DFT results

r2SCAN gives GeSi7 (Pm) a bulk modulus K of 94 GPa. LDA predicts that TlBi (R-3m) (remark: doubtful: it includes the strain energy of another functional's geometry) has a ΔE relative to the CsCl-type structure of -38.07 meV atom⁻¹. PBEsol predicts that Li4FeF7 (F-43m) has a formation energy from the elements of -2.63 eV atom⁻¹. PBEsol gives rutile-type zirconium dioxide (P4_2/mnm) a formation energy from the elements of -3.49 eV atom⁻¹. Experiment gives ZrO2 (phase not stated) a formation enthalpy of -3.794 eV/atom. rev-vdW-DF2 predicts that 2H-molybdenum ditelluride (P6_3/mmc) (biaxially strained by +1% in the (0001) plane) has a unit-cell edge length a of 3.570 Å, a lattice parameter c of 13.99 Å, a crystal density of 7.555 g/cm³, an average nearest-neighbour interatomic distance of 2.738 Å, a minimum first-shell coordination distance d_min of Mo of 2.738 Å and a maximum first-shell Mo–neighbour separation r_max of 2.738 Å. Experiment gives unstrained MoTe2 (2H, P63/mmc) a = 3.519, c = 13.964 Å (slightly Te-deficient, MoTe2-x with x 0.01 to 0.1). Experiment gives unstrained MoTe2 (hexagonal, P63/mmc) a density of 7.7 g/cm³ (298 K). PBEsol gives CdB2CGe (Pmn2_1) a N(E) within ~0.2 eV of E_F of 0.189 states/eV per atom. PBE predicts that CaSrZr2O6 (Cmmm) has a volume of 13.9 Å^3/atom. PBE gives ZrTiN2O (Cc) (-3% biaxial strain in the (001) plane) a maximum first-shell O–neighbour separation r_max of 2.203 Å and an out-of-plane strain ε_⊥ for the (001) orientation of 3.190 %. LDA gives Au3Ag2Sn (C2/m) (biaxially strained by -1.2% in the (001) plane) a volume of 17.4 Å^3/atom. TPSS predicts that an ultrathin sheet of As4Se4BrClI2 (uniaxially strained by +2.25% along a shortest lattice vector, transverse dimensions unchanged) has a directionally averaged hole effective mass (harmonic mean) of 1.116 m_e. RPBE gives SiGeO4 (Pmn2_1) an average electron effective mass of 0.35 m_e. SevenNet-l3i5 (machine-learned potential) gives VZn3 (Pm-3m) a VRH shear modulus G of 44.08 GPa, a Young's modulus (Voigt–Reuss–Hill average) of 118.9 GPa, an elastic modulus C11 of 158.8 GPa, an elastic modulus C12 of 117.4 GPa, an elastic modulus C44 of 72.77 GPa and a Poisson's ratio ν_H in the Hill approximation of 0.349. PBEsol gives KTiS2 (R-3m) (remark: doubtful) a volume of 19.9 Å^3/atom. PBEsol predicts that Ti2GeO6 (C2) has an average nearest-neighbour interatomic distance of 1.771 Å, a length of lattice vector b of 5.596 Å and an average Ti-site bond length (4 nearest neighbors) of 1.809 Å. r2SCAN gives cubic indium(III) phosphide (F-43m) a calculated direct band gap of 1.092 eV. Measurements on it find a band gap of 1.35 eV (sphalerite, at Γ). RPBE gives cubic hafnia (Fm-3m) (remark: doubtful: it includes the strain energy of another functional's geometry) a formation energy from the elements of -3.17 eV atom⁻¹. Experimentally, HfO2 (phase not stated) has a formation enthalpy of -266 kcal/mol (298 K).